Calculated properties

- aq. reaction producing H₂O + SiH₂(OH)(OSiH₂PH₂) from H₂O₂ + SiH₂(OH)(SiH₂PH₂), undissociated molecules at 1 mol/L in pure water, no explicit solvent: DLPNO-CCSD(T)/CBS//B3LYP-D4 plus ωB97M-V/SMD solvation (remark: checked against only a few measurements) ΔG_rxn at 25 °C -544.5 kJ mol⁻¹
- pyridine adsorbed on α-cristobalite SiO2(101) with 4.9 single silanols per nm², coverage 0.61 per nm², intact: ωB97M-V//r2SCAN+rVV10 (remark: the same calculation in r2SCAN+rVV10 missed its lab check) adsorption energy, negative when adsorption is favourable -0.83 eV
- B-Ta2O5 (C2/c), Be on Ta's site: DD-RSH-CAM (remark: this charge state isn't settled) closest beryllium–oxygen distance, charge state +3 1.58 angstrom, off-center displacement of Be (charge state +3) 1.61 angstrom, closest beryllium–oxygen distance, charge state +2 1.64 angstrom, off-center displacement of Be (charge state +2) 1.61 angstrom, closest beryllium–oxygen distance, charge state 0 1.56 angstrom, off-center displacement of Be (charge state 0) 0.96 angstrom
- partially F-substituted Si(100)-(2×1):H (one H per dimer atom, 6.8 H nm⁻² exchanged for F), removal of one surface atom as SiF2(g), 1.18 nm² cell: HSE06//r2SCAN+rVV10 (remark: not checked against measurements; an upper bound) energy cost of removal at the easiest site found, with any ligands abstracted from the surface 4.66 eV
- β-Si₃N₄(0001) (6.0 NH₂/nm², 6.0 NH/nm²), C atom (in C5H7O2, which has no bond to the surface; bonded to O and 2 C; one of 2 alike) of reacted acetylacetone (enol) (split into C5H7O2 (with no bond to the surface) and H (on N)), coverage 0.67 per nm²: r2SCAN+rVV10 (remark: other products may be lower) bond length d(C-O) 1.26 angstrom, shortest C–C bond length 1.41 angstrom, maximum bond distance r_max(C–C) 1.52 angstrom, vertical position with respect to the top non-H surface atom prior to adsorption 2.9 angstrom
- an isolated pair of neutral B and Pt atoms, lowest electronic state found, relative to the separate atoms: scalar-relativistic r2SCAN (remark: not checked against measurements) interatomic potential energy U(r) at r = 0.2 Å 6190.5 eV, interatomic potential energy U(r) at r = 0.25 Å 3799.2 eV, interatomic potential energy U(r) at r = 0.3 Å 2491.7 eV, interatomic potential energy U(r) at r = 0.35 Å 1689.7 eV, interatomic potential energy U(r) at r = 0.4 Å 1174.7 eV, interatomic potential energy U(r) at r = 0.45 Å 838.1 eV
- gaseous Ir(CO)(PMe3), name: carbonyl(trimethylphosphine)iridium: ωB97M-V//ωB97X-D3(BJ) Ir 5d character of the orbital vacated on vertical ionization 50 %, Ir 6s character of the orbital vacated on vertical ionization 45 %, root-mean-square radius of the orbital emptied on vertical ionisation 1.5 angstrom
- polar orthorhombic (Pca21) Hf0.5Zr0.5O2 with Y on 6.25% of the cation sites and compensating vacancies on 1.56% of the O sites, (111) film at 0% biaxial strain, one quasi-random Hf15Zr15Y2O63 cell, single domain, axis 1 the long one and 3 along the polarization as counted from fluorite: r²SCAN (remark: not checked against measurements) d33,f along the film normal -2.07 pm/V
- monoclinic ZrO2 (P21/c), Pt on Zr's site, in its lowest form at each charge: HSE06 (remark: not checked against measurements) E_f(strained) − E_f(unstrained) for q = -2 at EF = E_VBM, hydrostatic ΔV/V0 = -1.5% 95 meV, E_f(strained) − E_f(unstrained) for q = -2 at EF = E_VBM, hydrostatic ΔV/V0 = +1.5% -89 meV, strain-induced shift in formation energy under -2% in-plane biaxial strain on (001), q = -2, EF = E_VBM 561 meV, strain-induced shift in formation energy under +2% in-plane biaxial strain on (001), q = -2, EF = E_VBM -386 meV, change in defect formation energy at -1% strain under uniaxial stress along [100], charge state -2, Fermi level at the VBM 68 meV, change in defect formation energy at +1% strain under uniaxial stress along [100], charge state -2, Fermi level at the VBM -79 meV
- gas-phase electron-impact dissociative ionization POBr + e⁻ → Br⁺ + PO + 2e⁻: B2GP-PLYP-D3(BJ)//ωB97X-D3(BJ) (remark: not checked against measurements) thermochemical reaction threshold ΔE(0 K) 14.69 eV
- the gas-phase dissociative ionization e⁻ + C2HF3 → CF2⁺ + CHF + 2 e⁻, parent molecule: trifluoroethylene: CCSD(T)//ωB97X-D3(BJ) thermochemical reaction threshold ΔE(0 K) 15.93 eV
- amorphous Al₂O₃ with 7.2 OH per 100 Å² of surface, reaction O-H* + AlMe2(OiPr) → O-AlMe2* + iPrOH (AlMe2(OiPr) = isopropoxodimethylaluminium) at a full inhibitor layer of (dimethylamino)trimethylsilane (bound by SiMe3(NMe2) + H* → SiC3H9* + C2H7N; 2.7 per nm²), less one molecule per cell,, 1.11 nm² cell, gas at 10 Pa: transition-state theory on HSE06-D3(BJ)//r2SCAN+rVV10 (remark: not checked against measurements; one patch of a glass that a learned potential made; the slab has a lower form; with estimated vibrations) Ea for desorption of the gaseous product (Arrhenius, 250 °C) 0.56 eV, log10 k in s⁻¹ for the product desorption step at 250 °C 12.7, log10 of the reaction probability per impingement at T = 250 °C 0.0
- InN (indium mononitride) (P6₃mc), slip by 1/3[1̄21̄0] on the (101̄0) plane, between atomic planes 2.04 Å apart, under 2% compressive biaxial strain in the plane: HSE06 on r2SCAN geometries (remark: not checked against measurements; the cell has little or no gap) unstable SFE with out-of-plane relaxation only 1437 mJ/m²
- amorphous In-Ga-Zn oxide (In:Ga:Zn = 2:1:2), O atom (bonded to 1 In, 2 Ga and 1 Zn; to 2 Ga and 1 Zn without the defect; 3.50 Å from the defect) at an O vacancy (charge 0; the missing O was bonded to 1 In, 1 Ga and 1 Zn; nearest metals Zn at 1.7 Å, In at 1.8 Å, Ga at 2.4 Å, Zn at 2.9 Å and In at 3.2 Å): r²SCAN (remark: not checked against measurements; a learned potential made the glass; with the core hole its sign may differ) initial-state oxygen 1s core-electron binding energy minus its mean value in the film without defects 0.49 eV, initial-state ΔBE(O 1s) vs. the same atom without the defect 0.38 eV
- transition state of the gas-phase protolysis Ru(C2H5)Cp(CO)2 + HN(CH3)2 → Ru(N(CH3)2)Cp(CO)2 + C2H6, singlet path: ωB97X-D3(BJ) absolute frequency of the imaginary mode 1476 cm^-1, bond length d_Ru–H of the additional bond between the two reacting species 2.00 angstrom, Ru-H MBO (additional reactant–reactant bond) 0.15, total Hirshfeld charge of the reactant 1 fragment 0.00 e
- monoclinic hafnium(IV) oxide, substitutional titanium impurity at the hafnium site, neutral, 1e20 defects/cm³: HSE06 (partly with r2SCAN force constants) + T-matrix and Boltzmann transport (remark: the same calculation in r2SCAN missed its lab check; the host's anharmonic force constants fit less well than usual) avg. phonon-defect scattering rate (ΔM only, f = 1.5 THz) 0.55 ns⁻¹, avg. phonon-defect scattering rate (ΔM only, f = 2 THz) 1.7 ns⁻¹, avg. phonon-defect scattering rate (ΔM only, f = 3 THz) 11 ns⁻¹, avg. phonon-defect scattering rate (ΔM only, f = 4 THz) 34 ns⁻¹, avg. phonon-defect scattering rate (ΔM only, f = 6 THz) 48 ns⁻¹, avg. phonon-defect scattering rate (ΔM only, f = 8 THz) 26 ns⁻¹
- Al_6 on Ru(0001)-(2×2)-O (0.25 ML, hcp sites), lowest flat-lying form: r2SCAN+rVV10 (remark: the slab's magnetism may be an artefact) r_min(Al-Al) within the cluster 2.63 angstrom, closest contact with a surface O atom 1.81 angstrom, qB(cluster) 6.34 e, net spin magnetisation of the cluster by Hirshfeld partitioning 0.0 μB, adhesion energy relative to the free cluster frozen in its supported geometry (positive = bound) 14.97 eV
- gaseous Si(NH2)(OMe), name: amido(methoxo)silicon: ωB97M-V without VV10//ωB97X-D3(BJ) μ_tot 0.64 D
- amorphous form of Ga₂O₃, O atom (neighbours Ga at 1.90 Å (which has 4 O), Ga at 1.91 Å (4 O), Ga at 1.96 Å (5 O); 2.48 Å from the defect) at an O vacancy (charge +2; the missing O was bonded to 3 Ga; nearest metals Ga at 2.3 Å, Ga at 2.4 Å, Ga at 2.7 Å, Ga at 3.0 Å and Ga at 3.3 Å): LAK with a full core hole on r2SCAN geometries (remark: such values missed their lab check; a learned potential made the glass) ΔE_onset (O K-edge XAS, relative to the same atom without the defect) -0.17 eV, O K-edge XAS centroid shift vs. the same atom in the defect-free structure -0.24 eV
- H interstitial in amorphous In-Ga-Zn-O (In:Ga:Zn = 1:2:1), 171-atom sample no. 3: HISS (remark: a learned potential made the glass; not checked against measurements) position of the (+1/-1) defect level below the bottom of the conduction band (energetically most favourable site for each charge, hydride centres only at -1) -0.34 eV, (+1/-1) charge transition level below the conduction band minimum, between the most stable site of each charge state -0.28 eV
- aqueous Ge(OH)F₂-OGe(OH)₃ + H₃PO₄ reaction (Ge–O cleavage, GeO₂ cluster model), 3 further explicit waters, etchant at 1 mol/L, associative path: LC-ωPBE-D3(BJ)/SMD//B3LYP-D4 (remark: this method missed its lab check) Gibbs free energy change for forming the third intermediate (adduct) from the isolated reactants at 25 °C -3.3 kJ mol⁻¹, Gibbs free energy of the fourth intermediate (adduct) relative to the separated reactants at 25 °C 7.8 kJ mol⁻¹, ΔG(TS5, Ge-O breaking) at 25 °C relative to separated reactants 10.5 kJ mol⁻¹, G_rel of the product complex (25 °C, reference: infinitely separated reactants) -0.5 kJ mol⁻¹
- a-In–Ga–Zn–O with cation ratio In:Ga:Zn = 5:1:3, O atom (neighbours Zn at 1.99 Å (which has 4 O), Zn at 1.99 Å (4 O), Ga at 2.05 Å (5 O), In at 2.10 Å (5 O)), defect-free, quenched sample 3: r²SCAN (remark: not checked against measurements; a learned potential made the glass) initial-state oxygen 1s core-electron binding energy minus its mean value in the film without defects -0.09 eV
- gas-phase reaction Al(N(CH3)2)2(dmap) → AlH(N(CH3)2)(dmap) + CH3NCH2, dmap: 1-dimethylamino-2-propoxide: RPBE//PBE0-D3(BJ) (remark: not checked against measurements) ΔH_298K of reaction 105.9 kJ mol⁻¹
- pristine Co(0001), reaction Ru(EtCp)2 → C14H17Ru* + H* (by C-H scission; Ru(EtCp)2 = bis(ethylcyclopentadienyl)ruthenium) at a full inhibitor layer of 3-hexyne (bound by hexyne → C6H9* + ½ H2; 3.4 per nm²), 1.47 nm² cell: r2SCAN+rVV10 (remark: an unconfirmed saddle) net Bader charge of the reacting Co atom at the TS 0.15 e, net Bader charge of the reacting C atom at the TS -0.17 e, net Bader charge of the reacting H atom at the TS -0.16 e
- gaseous RuF2(CO)4, name: tetracarbonyldifluororuthenium: r2SCAN-D4//ωB97X-D3(BJ) (remark: not checked against measurements) ionisation energy (vertical) 9.65 eV, adiabatic ionisation potential (AIP) 9.36 eV, EA (vertical) 1.08 eV, electron affinity (adiabatic, anion in loosely held pieces) 1.75 eV, E(neutral) − E(anion) at the optimised anion geometry (weakly bound fragments) 3.21 eV
- a-In–Ga–Zn–O with cation ratio In:Ga:Zn = 2:1:1, O atom (bonded to 1 In, 1 Ga and 1 Zn; 3.92 Å from the defect) at interstitial H (charge +1; as a hydroxyl; nearest metals Zn at 2.5 Å, In at 2.5 Å, In at 2.6 Å, Ga at 2.7 Å and In at 3.1 Å): r²SCAN (remark: such values missed their lab check; a learned potential made the glass) NQCC C_Q for ¹⁷O 5.74 MHz, EFG asymmetry parameter η 0.45
- gas-phase reaction TaCl2(OH)3 → TaCl2(OH)2 + OH: a collision-limit estimate on ωB97M-V//PBE0-D3(BJ) (remark: not checked against measurements) upper-bound log10 k(p→∞) at 200 °C, with k in s⁻¹ -31.2, upper-bound log10 k(p→∞) at 300 °C, with k in s⁻¹ -22.6, upper-bound log10 k(p→∞) at 400 °C, with k in s⁻¹ -16.6
- gas-phase dissociative electron attachment e⁻ + Ti(NMe2) → Ti⁻ + NMe2: r2SCAN-D4//ωB97X-D3(BJ) (remark: not checked against measurements; a ground state's spin is unsure) thermochemical reaction threshold ΔE(0 K) 2.64 eV
- elementary step SiH(CH₃)₂* + * → Si(CH₃)₂* + H* on Ni(111): r2SCAN+rVV10//rev-vdW-DF2 (remark: not checked against measurements) ΔE_rxn (species adsorbed separately) -0.16 eV
- polycrystalline CsCl-type IrAl interconnect line with a 1 nm nonconducting liner, trench twice as deep as wide, 295 K, diffuse walls, no grain boundaries: PBEsol + spin-orbit coupling + a Boltzmann-Landauer line model (remark: not checked against measurements; some of the line model's inputs missed their lab checks; the functionals differ widely on the bulk resistivity) linear resistance (R per unit length) of the line in a 12 nm wide trench 1060 Ω/μm
- Ti(OiPr)4 adsorbed on Si0.5Ge0.5(100)-(2×1), with one H on each dimer atom, coverage 0.41 per nm², intact: r2SCAN+rVV10 in VASP (remark: not checked against measurements; one random arrangement of the alloy) adsorption energy, negative when adsorption is favourable -0.79 eV
- the gas-phase reaction Si(CH3)3(N(CH3)2) + Si(OH)(NH2)3 → Si(CH3)3(OSi(NH2)3) + HN(CH3)2, second reactant: a molecular model of a silanol on nitride; surface modeled: silicon nitride: CCSD(T)//ωB97X-D3(BJ) (remark: not checked against measurements) 298 K reaction enthalpy -68.7 kJ mol⁻¹